Relaxed structures from a DFT study of interstitial O near the interface of amorphous Al2O3 on amorphous In3GaZn2O8

They can include metastable forms and reference structures, such as a clean host or a free molecule. Learned potentials proposed many of the starting structures, and made any amorphous part.

A periodic cell (Al52Ga10In30O159Zn20), relaxed in r2SCAN:
271
Lattice="11 0 0 0 11 0 0 0 26.1985" pbc="T T T"
O 7.541 9.478 0.244
O 0.339 10.076 0.207
In 8.248 3.527 0.384
In 2.554 3.736 0.638
O 5.548 7.165 0.625
Zn 6.935 0.242 0.803
Zn 3.601 0.332 0.764
O 9.23 5.187 1.009
Ga 5.731 5.273 1.04
O 5.976 3.197 1.147
In 3.468 7.45 1.093
In 9.4 9.114 1.07
O 1.317 7.737 1.157
O 3.854 5.212 1.415
In 0.092 6.033 1.41
Zn 0.045 2.412 1.624
O 9.175 2.24 1.702
O 3.275 9.67 1.733
O 3.295 2.025 1.918
Zn 1.337 9.718 1.955
O 1.043 3.965 2.27
O 5.853 0.11 2.428
O 9.444 7.497 2.403
O 0.86 0.783 2.567
O 8.857 10.518 2.571
Zn 8.463 5.727 2.713
In 5.337 2.122 2.786
O 6.528 5.623 2.75
O 3.931 7.251 3.16
Zn 4.11 5.169 3.414
Ga 10.325 0.085 3.518
Ga 2.34 1.526 3.474
Zn 8.861 2.723 3.524
O 0.56 6.498 3.612
O 0.248 9.432 3.637
In 4.279 9.439 3.564
O 7.157 1.96 3.945
O 9.437 4.496 4.009
Ga 10.191 7.732 4.114
In 7.263 10.689 4.139
O 4.7 3.509 4.214
O 6.147 8.914 4.212
O 3.535 0.342 4.281
In 0.64 4.417 4.314
Zn 2.303 7.103 4.275
O 10.039 1.504 4.605
In 6.409 6.87 4.554
O 2.644 5.27 4.822
O 1.764 2.554 4.894
O 8.535 7.118 5.001
O 2.934 8.691 5.22
Zn 1.177 9.479 5.381
In 6.312 2.856 5.638
O 8.854 10.152 5.553
O 6.854 4.97 5.668
O 10.838 8.085 5.904
Zn 4.323 0.462 6.038
O 6.356 0.472 5.994
In 8.951 4.98 6.056
In 3.148 3.855 6.177
O 5.149 6.887 6.242
O 0.095 4.82 6.309
In 9.15 1.037 6.464
Zn 1.173 1.566 6.538
O 4.512 2.331 6.615
O 8.132 2.942 6.76
In 8.865 8.397 6.823
O 1.173 10.628 6.879
Zn 0.376 6.545 7.065
In 3.865 8.195 7.1
Zn 5.878 5.459 7.309
O 10.611 1.923 7.554
O 4.317 10.24 7.592
O 2.114 2.833 7.735
O 9.352 6.425 7.651
O 1.756 7.733 7.881
O 4.174 4.681 8.036
O 7.162 8.716 7.97
In 6.427 10.74 8.018
Ga 0.887 9.438 8.224
O 8.348 0.523 8.36
In 3.991 2.5 8.695
In 7.792 2.762 8.864
O 6.83 4.839 8.92
O 10.137 9.147 8.853
O 5.955 1.692 8.956
In 0.373 3.027 9.098
Zn 8.67 5.583 9.246
O 4.384 7.924 9.183
O 9.447 3.842 9.714
Zn 2.217 7.502 9.841
O 1.778 9.619 9.839
In 3.913 10.037 9.793
O 3.244 1.003 9.923
In 6.552 8.045 9.852
In 4.723 5.232 9.999
In 9.32 0.057 10.112
O 6.044 10.069 10.219
O 10.866 1.36 10.416
O 1.793 3.784 10.4
Ga 10.117 8.056 10.438
O 8.483 7.152 10.487
O 0.48 6.893 10.644
Zn 1.516 0.443 10.661
O 4.578 3.267 10.703
O 7.98 1.621 10.856
Zn 5.984 1.817 10.979
O 3.159 6.318 11.052
O 5.983 6.427 11.165
Ga 2.955 2.83 11.584
O 9.906 9.576 11.557
In 9.276 2.826 11.919
In 1.363 5.344 11.889
O 3.713 9.434 11.91
Zn 7.801 6.069 12.053
O 2.133 1.328 12.306
In 4.481 7.404 12.327
Zn 5.602 10.266 12.307
O 10.795 4.015 12.495
O 5.347 1.091 12.612
O 7.785 4.238 12.581
O 6.225 8.532 12.743
O 2.866 4.151 12.846
O 10.074 1.346 13.345
Ga 10.133 9.292 13.379
Ga 0.898 1.44 13.634
O 8.9 6.555 13.659
O 8.745 8.008 13.657
O 0.697 8.411 13.735
In 2.574 9.476 13.655
O 3.426 7.543 14.027
O 0.92 5.676 14.059
O 5.469 3.527 14.218
Al 7.179 3.994 14.222
Al 0.02 4.2 14.221
Ga 5.886 1.637 14.284
O 7.65 2.292 14.507
Zn 3.736 4.277 14.469
In 6.989 8.718 14.645
O 1.382 10.931 14.557
O 1.017 2.861 14.777
O 6.337 10.676 14.776
O 9.499 10.076 14.914
Al 0.726 7.118 14.973
O 9.599 4.326 15.244
In 9.19 1.16 15.322
O 7.152 5.461 15.31
Al 8.919 5.934 15.688
O 3.117 9.398 15.743
O 4.028 5.76 15.89
O 10.173 7.28 15.852
Al 3.636 7.632 15.87
O 5.618 7.673 15.941
O 5.239 1.541 16.099
O 1.916 6.928 16.235
O 3.02 3.534 16.326
Al 9.753 8.971 16.331
Al 1.851 10.517 16.279
Al 5.732 5.839 16.404
Al 6.199 0.11 16.491
Al 1.265 2.652 16.578
O 8.029 8.563 16.589
Al 2.373 5.23 16.704
O 10.449 2.091 16.77
O 7.9 0.406 16.898
O 2.089 1.133 16.886
O 0.313 9.713 16.938
Al 4.545 2.884 17.022
O 0.693 4.373 17.022
Al 9.799 3.735 17.209
O 5.703 4.208 17.287
O 8.849 5.285 17.428
O 5.506 9.817 17.441
Al 6.54 8.265 17.513
O 8.061 2.952 17.76
O 3.848 7.75 17.876
O 6.596 6.445 17.959
Al 7.298 4.52 18.061
O 2.597 10.267 18.244
Al 7.928 1.336 18.386
Al 4.078 9.399 18.361
O 4.16 2.086 18.524
O 2.55 5.335 18.46
Al 2.527 1.146 18.733
Al 0.831 9.654 18.675
O 1.431 2.62 18.757
Al 2.688 6.989 18.965
O 6.445 0.676 19.145
O 10.203 3.585 19.102
Al 1.08 4.422 19.053
O 1.321 8.047 19.194
O 6.83 8.57 19.267
O 10.136 9.152 19.272
O 9.309 0.975 19.421
O 0.778 0.266 19.523
Al 10.863 1.932 19.473
O 0.043 5.82 19.452
Al 7.208 6.832 19.695
O 7.5 4.792 19.84
Al 9.437 5.082 19.929
Al 10.643 7.494 19.916
Al 5.045 1.595 19.995
O 8.916 6.854 20.047
O 4.522 9.396 20.15
Al 6.364 10.04 20.278
Al 9.458 10.418 20.262
O 3.308 0.914 20.446
O 3.418 6.826 20.562
O 1.817 4.355 20.893
O 5.92 6.432 20.875
O 5.907 2.88 20.976
O 7.949 10.267 21.069
O 0.424 1.96 21.233
Al 6.128 4.679 21.304
Al 4.817 7.807 21.302
Al 0.943 0.249 21.425
O 5.554 0.409 21.384
O 2.042 9.858 21.543
Al 3.765 10.502 21.494
O 9.824 4.662 21.615
Al 2.924 5.531 21.639
O 0.119 7.478 21.636
O 10.4 10.46 21.729
O 6.15 8.826 21.988
Al 1.35 3.135 22.074
O 4.345 4.612 22.207
Al 6.492 1.719 22.302
Al 1.674 8.192 22.384
Al 0.088 5.79 22.51
O 3.604 8.322 22.585
O 8.154 2.311 22.689
Al 7.541 9.609 22.652
O 7.167 4.878 22.821
O 1.865 6.341 22.801
O 2.739 2.447 23.001
Al 8.806 4.115 22.963
O 0.618 4.075 23.33
O 3.959 10.942 23.3
O 0.989 0.462 23.428
Al 10.439 10.036 23.419
Al 4.121 3.43 23.508
O 8.963 8.931 23.467
O 7.013 0.108 23.576
O 5.564 2.411 23.688
O 9.792 5.908 23.759
Al 2.626 0.892 23.873
O 0.726 8.843 23.864
O 4.972 6.454 24.088
Al 6.521 5.776 24.226
Al 4.105 7.921 24.209
Al 8.513 1.506 24.255
Al 5.389 10.81 24.348
Al 9.215 7.403 24.406
O 9.811 0.337 24.575
O 9.323 3.376 24.599
O 7.52 7.13 24.837
O 5.342 9.11 24.831
Al 0.052 3.864 24.96
O 3.983 3.398 25.296
O 2.78 8.046 25.348
Al 0.512 0.62 25.358
O 2.332 0.631 25.553
Al 5.661 2.592 25.587
O 6.565 4.616 25.57
Al 0.988 8.419 25.619
O 7.437 1.794 25.652
O 5.168 0.771 25.832
O 10.234 7.776 25.795
Al 6.511 8.217 25.826
O 0.445 2.345 25.863
O 1.001 4.963 25.969

A periodic cell (Al52Ga10In30O159Zn20), relaxed in r2SCAN:
271
Lattice="11 0 0 0 11 0 0 0 26.1985" pbc="T T T"
O 7.542 9.479 0.242
O 0.339 10.077 0.205
In 8.249 3.528 0.381
In 2.554 3.737 0.637
O 5.548 7.166 0.623
Zn 6.936 0.243 0.802
Zn 3.602 0.333 0.762
O 9.23 5.188 1.007
Ga 5.732 5.274 1.038
O 5.976 3.198 1.145
In 3.469 7.451 1.091
In 9.4 9.115 1.068
O 1.317 7.738 1.155
O 3.854 5.212 1.413
In 0.092 6.034 1.408
Zn 0.045 2.413 1.622
O 9.176 2.241 1.7
O 3.275 9.671 1.731
O 3.296 2.025 1.916
Zn 1.338 9.719 1.953
O 1.043 3.965 2.268
O 5.853 0.11 2.426
O 9.444 7.498 2.401
O 0.861 0.783 2.566
O 8.858 10.519 2.569
O 6.529 5.624 2.748
Zn 8.463 5.728 2.711
In 5.338 2.123 2.784
O 3.932 7.252 3.158
Zn 4.111 5.17 3.413
Ga 10.325 0.085 3.516
Ga 2.341 1.527 3.472
Zn 8.861 2.724 3.521
O 0.56 6.499 3.61
O 0.248 9.432 3.635
In 4.279 9.44 3.562
O 7.158 1.961 3.943
O 9.438 4.497 4.007
Ga 10.192 7.732 4.111
In 7.264 10.69 4.137
O 4.701 3.51 4.212
O 6.148 8.915 4.211
O 3.536 0.343 4.279
In 0.641 4.418 4.311
Zn 2.303 7.103 4.273
O 10.04 1.506 4.603
In 6.41 6.87 4.552
O 2.645 5.271 4.82
O 1.765 2.555 4.892
O 8.535 7.119 4.999
O 2.935 8.691 5.217
Zn 1.178 9.479 5.379
In 6.312 2.857 5.636
O 8.855 10.153 5.55
O 6.855 4.971 5.666
O 10.839 8.086 5.902
Zn 4.324 0.462 6.036
O 6.357 0.473 5.992
In 8.952 4.981 6.053
In 3.148 3.856 6.175
O 5.149 6.887 6.239
O 0.095 4.821 6.307
In 9.151 1.038 6.462
Zn 1.173 1.567 6.536
O 4.513 2.332 6.613
O 8.132 2.943 6.758
In 8.866 8.398 6.82
O 1.173 10.629 6.877
Zn 0.376 6.546 7.063
In 3.865 8.195 7.098
Zn 5.879 5.46 7.307
O 10.612 1.926 7.552
O 9.352 6.426 7.649
O 4.318 10.239 7.589
O 2.114 2.834 7.734
O 1.756 7.734 7.879
O 4.176 4.681 8.034
O 7.163 8.716 7.967
In 6.428 10.74 8.017
Ga 0.888 9.439 8.222
O 8.35 0.523 8.358
In 3.992 2.501 8.693
In 7.793 2.763 8.862
O 6.831 4.84 8.918
O 10.138 9.148 8.851
O 5.956 1.693 8.954
In 0.374 3.028 9.096
Zn 8.671 5.584 9.244
O 4.386 7.923 9.18
O 9.448 3.843 9.712
Zn 2.216 7.503 9.839
In 6.553 8.045 9.848
O 1.779 9.619 9.838
In 3.914 10.036 9.79
O 3.245 1.001 9.919
In 4.723 5.233 9.996
In 9.321 0.058 10.111
O 6.045 10.069 10.216
O 10.868 1.36 10.414
O 1.793 3.786 10.399
Ga 10.117 8.057 10.436
O 8.483 7.152 10.485
O 0.48 6.894 10.642
Zn 1.519 0.444 10.658
O 4.578 3.268 10.701
O 7.981 1.622 10.854
Zn 5.984 1.818 10.977
O 3.159 6.319 11.05
O 5.983 6.428 11.163
Ga 2.955 2.834 11.583
O 9.907 9.576 11.555
In 9.276 2.827 11.918
In 1.362 5.346 11.887
O 3.714 9.434 11.908
Zn 7.801 6.071 12.051
O 2.134 1.33 12.303
In 4.482 7.405 12.325
Zn 5.603 10.267 12.304
O 10.797 4.016 12.493
O 5.348 1.091 12.61
O 7.786 4.239 12.58
O 6.226 8.532 12.741
O 2.867 4.155 12.845
O 10.075 1.347 13.343
Ga 10.134 9.293 13.377
Ga 0.899 1.442 13.631
O 8.901 6.556 13.658
O 8.746 8.009 13.656
O 0.698 8.412 13.733
In 2.575 9.477 13.653
O 3.426 7.544 14.025
O 0.92 5.678 14.056
O 5.47 3.528 14.216
Al 7.18 3.995 14.22
Al 0.02 4.201 14.219
Ga 5.887 1.637 14.282
O 7.651 2.293 14.504
Zn 3.737 4.279 14.468
In 6.99 8.719 14.643
O 1.383 10.932 14.555
O 1.018 2.863 14.774
O 6.337 10.677 14.774
O 9.5 10.077 14.912
Al 0.726 7.119 14.971
O 9.6 4.327 15.242
In 9.19 1.161 15.32
O 7.153 5.462 15.308
Al 8.92 5.934 15.686
O 3.118 9.399 15.741
O 4.029 5.761 15.888
O 10.174 7.281 15.85
Al 3.637 7.633 15.868
O 5.619 7.674 15.94
O 5.239 1.542 16.098
O 1.916 6.929 16.233
O 3.021 3.535 16.325
Al 9.753 8.972 16.329
Al 1.852 10.518 16.276
Al 5.733 5.84 16.402
Al 6.199 0.111 16.489
Al 1.265 2.653 16.576
O 8.029 8.565 16.587
Al 2.374 5.231 16.703
O 10.45 2.092 16.767
O 7.9 0.407 16.896
O 2.09 1.134 16.884
O 0.314 9.714 16.936
Al 4.546 2.885 17.02
O 0.694 4.374 17.02
Al 9.799 3.736 17.207
O 5.704 4.209 17.285
O 8.849 5.286 17.426
O 5.506 9.818 17.439
Al 6.541 8.266 17.511
O 8.062 2.953 17.758
O 3.849 7.751 17.874
O 6.596 6.446 17.957
Al 7.299 4.521 18.06
O 2.598 10.268 18.242
Al 7.929 1.337 18.384
Al 4.078 9.4 18.36
O 4.16 2.087 18.523
O 2.551 5.335 18.458
Al 2.527 1.147 18.731
Al 0.832 9.655 18.673
O 1.432 2.621 18.755
Al 2.688 6.99 18.964
O 6.446 0.677 19.143
O 10.204 3.586 19.1
Al 1.081 4.423 19.051
O 1.322 8.048 19.192
O 6.831 8.571 19.265
O 10.136 9.153 19.27
O 9.31 0.976 19.419
O 0.044 5.821 19.45
O 0.779 0.267 19.521
Al 10.864 1.933 19.471
Al 7.209 6.833 19.693
O 7.5 4.793 19.838
Al 9.437 5.083 19.927
Al 10.644 7.495 19.914
Al 5.046 1.596 19.993
O 8.917 6.854 20.046
O 4.523 9.397 20.148
Al 6.365 10.04 20.276
Al 9.459 10.419 20.26
O 3.309 0.915 20.444
O 3.419 6.827 20.56
O 1.818 4.356 20.892
O 5.921 6.433 20.873
O 5.908 2.881 20.974
O 7.95 10.268 21.067
O 0.425 1.961 21.231
Al 6.129 4.68 21.302
Al 4.817 7.808 21.3
Al 0.943 0.25 21.423
O 5.555 0.41 21.382
O 2.043 9.859 21.541
Al 3.766 10.503 21.492
O 9.825 4.663 21.613
Al 2.925 5.532 21.637
O 0.119 7.479 21.634
O 10.401 10.461 21.727
O 6.15 8.827 21.986
Al 1.351 3.136 22.072
O 4.345 4.613 22.205
Al 6.493 1.72 22.3
Al 1.675 8.193 22.382
Al 0.089 5.791 22.508
O 3.604 8.323 22.583
O 8.155 2.312 22.687
Al 7.542 9.61 22.65
O 7.168 4.878 22.819
O 1.866 6.342 22.799
O 2.74 2.448 22.999
Al 8.807 4.115 22.961
O 0.618 4.076 23.328
O 3.96 10.943 23.298
O 0.99 0.463 23.426
Al 10.44 10.037 23.417
Al 4.121 3.431 23.506
O 8.964 8.931 23.465
O 7.014 0.109 23.574
O 5.565 2.411 23.685
O 9.793 5.909 23.757
Al 2.627 0.893 23.871
O 0.727 8.844 23.862
O 4.973 6.455 24.085
Al 6.522 5.776 24.224
Al 4.106 7.922 24.207
Al 8.513 1.506 24.253
Al 5.39 10.811 24.346
Al 9.216 7.403 24.404
O 9.812 0.338 24.573
O 9.323 3.377 24.596
O 7.521 7.131 24.835
O 5.343 9.111 24.829
Al 0.052 3.865 24.958
O 3.984 3.399 25.294
O 2.78 8.046 25.346
Al 0.513 0.621 25.355
O 2.332 0.632 25.551
O 7.437 1.795 25.65
Al 5.662 2.594 25.585
O 6.566 4.617 25.568
Al 0.988 8.42 25.618
O 5.169 0.772 25.83
O 10.235 7.777 25.793
Al 6.512 8.218 25.824
O 0.446 2.346 25.861
O 1.002 4.964 25.967

A periodic cell (Al52Ga10In30O159Zn20), relaxed in r2SCAN:
271
Lattice="11 0 0 0 11 0 0 0 26.1985" pbc="T T T"
O 0.371 10.131 0.197
In 8.301 3.503 0.314
O 7.529 9.451 0.256
In 2.536 3.762 0.613
O 5.568 7.115 0.609
Zn 6.898 0.209 0.834
Zn 3.555 0.385 0.771
O 9.261 5.186 0.979
Ga 5.737 5.226 1.059
In 3.493 7.455 1.097
In 9.394 9.147 1.123
O 5.952 3.173 1.159
O 1.345 7.772 1.174
O 3.854 5.215 1.42
In 0.116 6.06 1.434
Zn 0.04 2.482 1.587
O 9.172 2.266 1.709
O 3.282 9.708 1.721
O 3.288 2.075 1.909
Zn 1.344 9.752 1.957
O 1.036 4.018 2.278
O 9.446 7.502 2.428
O 5.851 0.117 2.462
O 0.862 0.84 2.56
O 8.854 10.559 2.587
Zn 8.473 5.723 2.678
In 5.317 2.131 2.824
O 6.544 5.625 2.758
O 3.973 7.287 3.155
Zn 4.12 5.206 3.414
Ga 10.338 0.141 3.512
Ga 2.337 1.585 3.465
Zn 8.865 2.77 3.524
In 4.319 9.511 3.536
O 0.592 6.552 3.628
O 0.244 9.479 3.63
O 7.161 1.998 3.948
O 9.453 4.541 4.017
Ga 10.199 7.756 4.135
O 4.711 3.557 4.233
O 6.168 8.954 4.229
In 7.284 10.729 4.176
O 3.603 0.451 4.252
In 0.659 4.477 4.333
Zn 2.345 7.165 4.284
O 10.036 1.546 4.611
In 6.431 6.909 4.556
O 2.669 5.332 4.835
O 1.783 2.618 4.886
O 8.544 7.169 5.032
O 2.987 8.783 5.178
Zn 1.197 9.502 5.371
In 6.348 2.91 5.649
O 8.866 10.198 5.589
O 6.865 5.02 5.687
O 10.858 8.13 5.91
Zn 4.343 0.539 6.037
O 6.388 0.535 6.014
In 8.971 5.051 6.062
In 3.197 3.911 6.168
O 0.115 4.884 6.333
O 5.19 6.965 6.272
In 9.163 1.082 6.483
Zn 1.214 1.612 6.507
O 4.552 2.398 6.638
O 8.169 2.999 6.778
O 1.26 10.689 6.843
In 8.892 8.454 6.861
Zn 0.401 6.61 7.12
In 3.936 8.328 7.085
Zn 5.899 5.52 7.327
O 10.659 1.933 7.543
O 4.333 10.36 7.613
O 2.148 2.889 7.716
O 9.361 6.479 7.656
O 1.852 7.85 7.785
O 7.193 8.795 8.024
In 6.453 10.814 8.04
O 4.218 4.738 8.085
Ga 0.964 9.525 8.208
O 8.378 0.604 8.409
In 4.006 2.577 8.717
O 10.215 9.233 8.821
In 7.821 2.82 8.884
O 6.885 4.869 8.931
O 5.97 1.771 8.959
In 0.405 3.071 9.046
O 4.404 8.087 9.222
Zn 8.707 5.66 9.275
O 9.51 3.909 9.729
Zn 2.37 7.505 9.698
O 1.825 9.687 9.848
In 6.609 8.206 9.947
In 3.964 10.149 9.861
O 3.249 1.112 10.001
In 4.895 5.215 10.044
O 0.533 6.75 10.123
In 9.316 0.121 10.183
O 6.087 10.244 10.238
O 10.871 1.437 10.44
O 1.809 3.751 10.395
Ga 10.274 8.061 10.352
O 8.577 7.249 10.457
Zn 1.504 0.482 10.668
O 4.614 3.288 10.764
O 8.017 1.751 10.896
Zn 6.011 1.732 10.96
O 3.247 6.334 10.997
O 6.054 6.518 11.159
O 9.91 9.54 11.537
Ga 2.966 2.813 11.594
In 1.413 5.415 11.699
In 9.374 3.035 11.846
O 3.758 9.545 11.99
Zn 7.914 6.364 12.134
In 4.487 7.482 12.279
O 2.115 1.319 12.359
O 0.644 7.465 12.41
O 10.862 4.293 12.571
O 7.958 4.508 12.576
O 5.327 1.248 12.684
O 6.251 8.578 12.665
Zn 5.585 10.373 12.714
O 2.794 4.176 12.844
O 10.004 1.441 13.287
Ga 9.831 8.941 13.278
O 8.667 7.541 13.541
Ga 0.819 1.366 13.623
In 2.551 9.48 13.643
O 0.594 8.193 13.775
O 3.389 7.544 14.007
Ga 5.86 2.069 14.214
O 5.647 3.915 14.204
Al 0.035 4.208 14.302
Al 7.519 4.213 14.262
Zn 3.817 4.532 14.325
O 7.666 2.426 14.513
O 1.241 10.808 14.537
In 7.074 8.491 14.589
O 6.34 10.456 14.655
O 0.866 2.752 14.806
O 1.183 5.419 14.818
O 9.44 9.91 14.817
O 9.434 4.511 15.012
In 9.115 1.092 15.215
Al 0.746 7.037 15.214
O 7.239 5.681 15.358
O 3.122 9.439 15.706
O 5.199 1.572 15.922
O 3.978 5.778 15.869
O 10.151 7.245 15.942
Al 3.653 7.67 15.881
O 5.588 7.665 15.93
Al 8.923 5.928 15.976
Al 6.111 0.062 16.272
O 2.921 3.507 16.299
Al 9.698 8.97 16.344
Al 1.797 10.475 16.27
Al 5.707 5.826 16.384
O 1.951 7.111 16.44
Al 2.229 5.208 16.534
Al 1.176 2.598 16.586
O 8.014 8.486 16.623
O 7.796 0.379 16.788
O 10.316 2.004 16.758
O 2.016 1.086 16.873
O 0.258 9.685 16.941
Al 4.454 2.863 16.952
O 0.511 4.249 17.131
O 5.668 4.168 17.22
O 5.471 9.857 17.39
Al 9.722 3.538 17.466
O 8.827 5.12 17.545
Al 6.474 8.264 17.498
O 7.968 2.853 17.868
O 3.934 7.76 17.89
O 6.577 6.396 17.959
Al 7.201 4.432 18.123
O 2.557 10.213 18.223
O 2.472 5.298 18.336
Al 7.876 1.19 18.357
O 4.154 1.993 18.442
Al 4.082 9.416 18.372
Al 2.492 1.089 18.718
Al 0.803 9.59 18.688
O 1.371 2.536 18.777
Al 2.679 6.949 18.847
Al 1.079 4.366 19.04
O 6.433 0.579 19.198
O 1.295 7.974 19.177
O 10.111 3.456 19.264
O 6.787 8.546 19.251
O 10.115 9.074 19.284
O 9.284 0.847 19.385
O 10.994 5.719 19.499
O 0.759 0.187 19.567
Al 10.837 1.828 19.551
Al 7.175 6.811 19.683
O 7.444 4.739 19.88
Al 10.633 7.418 19.927
Al 5.022 1.53 19.951
Al 9.384 5.025 20.013
O 8.881 6.803 20.045
O 4.502 9.38 20.157
Al 6.348 9.987 20.321
Al 9.441 10.326 20.289
O 3.314 0.865 20.406
O 3.409 6.773 20.47
O 1.843 4.277 20.837
O 5.853 2.843 20.932
O 5.897 6.405 20.868
O 7.938 10.191 21.109
O 0.411 1.898 21.281
Al 6.073 4.654 21.299
Al 4.775 7.766 21.263
O 5.522 0.369 21.422
Al 0.918 0.186 21.48
Al 3.752 10.473 21.511
Al 2.918 5.493 21.565
O 0.1 7.433 21.645
O 2.039 9.819 21.561
O 9.73 4.677 21.73
O 10.381 10.394 21.759
O 6.125 8.774 21.968
Al 1.374 3.094 22.061
O 4.328 4.579 22.175
Al 6.4 1.714 22.259
Al 1.669 8.145 22.39
Al 0.113 5.762 22.554
O 3.6 8.258 22.57
O 8.095 2.149 22.685
O 1.896 6.305 22.743
Al 7.53 9.493 22.677
O 7.125 4.781 22.812
Al 8.687 3.88 22.91
O 2.763 2.398 22.966
O 0.672 4.063 23.295
O 3.929 10.887 23.333
O 0.98 0.42 23.45
Al 4.107 3.419 23.506
O 8.97 8.853 23.487
Al 10.438 9.973 23.455
O 7.008 10.977 23.646
O 5.547 2.379 23.679
Al 2.614 0.881 23.89
O 0.733 8.793 23.876
O 10.111 5.953 23.994
O 4.991 6.391 24.074
Al 8.332 1.222 24.232
Al 6.538 5.711 24.233
Al 4.111 7.851 24.198
Al 5.354 10.739 24.384
O 9.269 3.492 24.549
Al 9.28 7.37 24.49
O 9.778 0.281 24.572
O 7.561 7.058 24.834
O 5.357 9.033 24.816
Al 10.969 4.079 24.901
O 3.983 3.4 25.284
O 2.798 8.032 25.345
Al 0.466 0.703 25.357
O 2.295 0.767 25.574
Al 5.651 2.585 25.603
O 6.564 4.552 25.57
Al 1.006 8.444 25.648
O 7.419 1.749 25.655
O 5.146 0.743 25.834
O 0.337 2.447 25.811
Al 6.54 8.162 25.822
O 10.234 7.852 25.878
O 1.039 5.027 25.971
